| Compound | Case | Functional | Remark | Result |
|---|---|---|---|---|
| gaseous ZrCp(NH2)3⁺ | doublet, cation of: triamido(cyclopentadienyl)zirconium | ωB97X-D3(BJ) | - | zero-point energy EZP 4.326 eV |
| gaseous ZrCl(NMe2)⁺ | doublet, cation of: chloro(dimethylamido)zirconium | ωB97X-D3(BJ) | - | zero-point energy EZP 2.274 eV |
| gaseous Rh(acac)3⁺ | doublet, cation of: tris(acetylacetonato)rhodium | ωB97X-D3(BJ) | - | zero-point energy EZP 9.322 eV |
| gaseous Fe(NO)2 | name: dinitrosyliron | ωB97X-D3(BJ) | - | zero-point energy EZP 0.362 eV; lowest harmonic vibrational frequency 58 1/cm; highest normal-mode frequency (harmonic) 1885 1/cm |
| gaseous TaFCl | name: chlorofluorotantalum | ωB97X-D3(BJ) | a ground state's spin is unsure | zero-point energy EZP 0.066 eV |
| gaseous WClBr3⁻ | quartet, anion of: tribromochlorotungsten | ωB97X-D3(BJ) | - | zero-point energy EZP 0.084 eV; lowest harmonic vibrational frequency 18 1/cm; highest normal-mode frequency (harmonic) 346 1/cm |
| gaseous HfCl2(NEtMe)⁻ | singlet, anion of: dichloro(ethylmethylamido)hafnium | ωB97X-D3(BJ) | - | zero-point energy EZP 3.035 eV |
| gaseous SiFBr | name: bromofluorosilylene | ωB97X-D3(BJ) | - | zero-point energy EZP 0.095 eV |
| gaseous Ru(C2H4)(CO)3⁺ | doublet, cation of: tricarbonyl(ethylene)ruthenium | ωB97X-D3(BJ) | - | zero-point energy EZP 2.163 eV |
| gaseous Nb(OEt)2⁺ | triplet, cation of: diethoxoniobium | ωB97X-D3(BJ) | - | zero-point energy EZP 3.851 eV |
| gaseous RuH2Cl⁺ | quintet, rearranged, cation of: chlorodihydridoruthenium | ωB97X-D3(BJ) | a ground state's spin is unsure | zero-point energy EZP 0.389 eV |
| gaseous RhF2Cl⁻ | doublet, anion of: chlorodifluororhodium | ωB97X-D3(BJ) | a ground state's spin is unsure | zero-point energy EZP 0.120 eV |